compound & system & theory & remark & core-level In 3d binding-energy shift (relative to its element's mean in the defect-free film) [eV] \\
\hline
amorphous In-Zn oxide (In:Zn = 1:2) & In atom (with a share of the trapped electrons; neighbours O at 2.10, 2.13, 2.17 and 2.18 Å; nearest metal In at 2.91 Å; 2.94 Å from the defect) at interstitial H (charge -1; as a hydroxyl; nearest metals Zn at 2.5 Å, Zn at 2.6 Å, Zn at 2.7 Å, Zn at 2.8 Å and Zn at 2.9 Å) & LAK ΔSCF on r²SCAN geometries & not checked against measurements; a learned potential made the glass; it may ionize in a larger cell; metals trap two of the electrons, and in HSE06 such forms are almost never as stable as charge +1; includes a lasting rearrangement of the glass; without the cell's charged background, about 0.2 eV higher per unit of positive charge & -0.47 \\
a-InZnO (In:Zn = 5:1) & In atom (neighbours O at 2.03, 2.18, 2.22, 2.24, 2.24 and 2.32 Å; nearest metal In at 3.19 Å; 2.56 Å from the defect) at interstitial H (charge +1; as a hydroxyl; nearest metals Zn at 2.5 Å, In at 2.6 Å, In at 2.7 Å, In at 2.9 Å and In at 3.1 Å) & LAK ΔSCF on r²SCAN geometries & not checked against measurements; a learned potential made the glass; without the cell's charged background, about 0.2 eV higher per unit of positive charge & -0.16 \\
a-InGaO (In:Ga = 2:1) & In atom (neighbours O at 2.09, 2.14, 2.14, 2.19, 2.30 and 2.49 Å; nearest metal Ga at 3.25 Å; 2.03 Å from the defect) at an O vacancy (charge +2; the missing O was bonded to 2 In and 1 Ga; nearest metals In at 2.0 Å, In at 2.1 Å, Ga at 2.4 Å, In at 2.9 Å and Ga at 3.4 Å) & HSE06 ΔSCF on r²SCAN geometries & not checked against measurements; a learned potential made the glass; includes a lasting rearrangement of the glass; without the cell's charged background, about 0.2 eV higher per unit of positive charge & 0.07 \\
a-InGaO (In:Ga = 1:1) & In atom (neighbours O at 2.03, 2.04, 2.06 and 2.11 Å; nearest metal In at 3.24 Å; 2.44 Å from the defect) at an O vacancy (charge +2; the missing O was bonded to 1 In and 2 Ga; nearest metals In at 2.4 Å, Ga at 2.9 Å, In at 3.3 Å, Ga at 3.4 Å and Ga at 3.5 Å) & r²SCAN ΔSCF & not checked against measurements; a learned potential made the glass; includes a lasting rearrangement of the glass; without the cell's charged background, about 0.2 eV higher per unit of positive charge & 0.28 \\
amorphous In-Ga-Zn oxide (In:Ga:Zn = 10:1:1) & In atom (with a share of the trapped electrons; neighbours O at 2.17, 2.30, 2.33 and 2.58 Å; nearest metal In at 3.02 Å; 1.56 Å from the defect) at an O vacancy holding one H (charge -1; as H on metal; the missing O was bonded to 2 In and 1 Ga; nearest metals In at 1.6 Å, In at 2.1 Å, Ga at 2.4 Å, Zn at 3.6 Å and In at 3.9 Å) & LAK ΔSCF on r²SCAN geometries & not checked against measurements; a learned potential made the glass; it may ionize in a larger cell; metals trap two of the electrons, and in HSE06 such forms are almost never as stable as charge +1; without the cell's charged background, about 0.2 eV higher per unit of positive charge & -0.13 \\
amorphous In-Zn oxide (In:Zn = 2:1) & In atom (with a share of the trapped electrons; neighbours O at 2.09, 2.16, 2.25 and 2.28 Å; nearest metal In at 2.84 Å; 1.96 Å from the defect) at an O vacancy (charge 0; the missing O was bonded to 4 In; nearest metals In at 1.4 Å, In at 2.0 Å, In at 2.4 Å, In at 2.8 Å and Zn at 3.7 Å) & LAK ΔSCF on r²SCAN geometries & not checked against measurements; a learned potential made the glass & -0.11 \\
am-InGaZnO$_4$ & In atom (with a share of the trapped electrons; neighbours O at 2.17, 2.22 and 2.23 Å; nearest metal Zn at 2.58 Å; 1.42 Å from the defect) at an O vacancy with one H 2.7 Å away (charge -1; as H on metal; the missing O was bonded to 1 In and 3 Zn; the metals nearest to the vacant site are In at 1.4 Å, Zn at 2.2 Å, Zn at 2.4 Å, Zn at 3.0 Å and In at 3.2 Å) & HSE06 ΔSCF on r²SCAN geometries & not checked against measurements; a learned potential made the glass; metals trap two of the electrons, and in HSE06 such forms are almost never as stable as charge +1; includes a lasting rearrangement of the glass; without the cell's charged background, about 0.2 eV higher per unit of positive charge & -0.35 \\
amorphous In-Ga oxide (In:Ga = 1:5) & In atom (neighbours O at 2.07, 2.10, 2.16, 2.17, 2.19 and 2.33 Å; nearest metal Ga at 3.11 Å), defect-free, quenched sample 4 & r²SCAN ΔSCF & not checked against measurements; a learned potential made the glass & -0.30 \\